Simulation summary

DFT-HSE06 predicts that a substitutional As impurity at the Ge site in ScGe (scandium monogermanide) [C2/c, monoclinic] (substituted fraction x = 1/14) has a DOS near EF (about ±0.4 eV) of 0.377 states/eV per atom.
DFT-PBEsol gives a substitutional Zn impurity at the Mn site in MnAu₂ [Pnma, orthorhombic] (substituted fraction x = 1/8) a DOS near EF (about ±0.4 eV) of 0.514 states/eV per atom, a spin polarization near EF of -5.15 %, a total magnetic moment per cell of 4 μ_B and a highest spin moment of any atom of 3.965 μ_B.
DFT-PBEsol gives the neutral Sb vacancy (next to 2 Ca, 2 Hf and 6 Sb) in CaHfAg₂Sb₄ [P4mm, tetragonal] (periodic cell with 32 atoms) a DOS near EF (about ±0.4 eV) of 0.366 states/eV per atom.
AM05 predicts that a substitutional K impurity at the Sc site in AlB2-type scandium diboride (substituted fraction x = 1/8) has a DOS near EF (about ±0.4 eV) of 0.313 states/eV per atom.
optB88-vdW gives CaMg₄Ir [Pmma, orthorhombic] a DOS near EF (about ±0.4 eV) of 0.497 states/eV per atom.
PBEsol+D3 gives Ba₂SrAlO [P4/mmm, tetragonal] a DOS near EF (about ±0.4 eV) of 0.660 states/eV per atom.
BEEF-vdW predicts that a substitutional Mo impurity at the vanadium site (next to 4 Co, 6 Ga and 4 V) in V₃Co₂Ga₂ [R3̄m, rhombohedral] (substituted fraction x = 1/12) has a DOS near EF (about ±0.4 eV) of 0.917 states/eV per atom, a spin polarization near EF of 19.10 %, a total magnetic moment per cell of 8.986 μ_B and a highest spin moment of any atom of 0.843 μ_B.
HISS predicts that a substitutional Pt impurity at the Ru site in L12 NbRu₃ (substituted fraction x = 1/24) has a DOS near EF (about ±0.4 eV) of 0.758 states/eV per atom.
DFT-PBEsol gives a substitutional Zn impurity at the Ir site in IrCo₃Ag₃Cu [P4̄m2, tetragonal] (substituted fraction x = 1/4) a DOS near EF (about ±0.4 eV) of 1.017 states/eV per atom, a spin polarization near EF of -64.40 %, a total magnetic moment per cell of 22.35 μ_B and a highest spin moment of any atom of 1.784 μ_B.
DFT-PBEsol predicts that neutral antisite Pt on the Mn sublattice in Mn₂PtNi₅ [Pbam, orthorhombic] (periodic cell with 32 atoms) has a DOS near EF (about ±0.4 eV) of 1.168 states/eV per atom, a spin polarization near EF of 4.02 %, a total magnetic moment per cell of 34.47 μ_B and a highest spin moment of any atom of 3.218 μ_B.
DFT-PBEsol gives Ni5Ge [Cmme] a DOS near EF (about ±0.4 eV) of 1.366 states/eV per atom, a spin polarization near EF of -12.99 %, a shear modulus (VRH average) of 77.58 GPa, a Young's modulus (Voigt–Reuss–Hill average) of 208.5 GPa, a highest spin moment of any atom of 0.199 μ_B and a Poisson's ratio (Voigt–Reuss–Hill average) of 0.344.
DFT-HSE06 predicts that a substitutional O impurity at the N site in Zr₄N [Pm3̄m, cubic] (substituted fraction x = 1/8) has a DOS near EF (about ±0.4 eV) of 0.677 states/eV per atom.
r²SCAN-L predicts that a substitutional Pb impurity at the Mo site in MoRu₂Ni₂ [I4mm, tetragonal] (substituted fraction x = 1/5) has a DOS near EF (about ±0.4 eV) of 1.283 states/eV per atom.
DFT (LDA) gives Pb substituting for V in A15 V3Ir [Pm-3n] (1 in 24) a DOS near EF (about ±0.4 eV) of 0.865 states/eV per atom.
DFT-PBEsol gives the neutral Ru vacancy (site 1 of 3) in WMoRu₅Co [Amm2, orthorhombic] (periodic cell with 32 atoms) a DOS near EF (about ±0.4 eV) of 0.962 states/eV per atom.
OFR2 gives a neutral W-on-Mo antisite (next to 4 Mo and 4 W) in W5Mo3 [Pmm2] (32-atom cell) a DOS near EF (about ±0.4 eV) of 0.519 states/eV per atom.